DFT (r2SCAN) run on Bi4V2O11 in Cm finished: mean Bader charge (Bi) = 2.00 e, mean Bader charge (V) = 2.26 e, mean Bader charge (O) = -1.14 e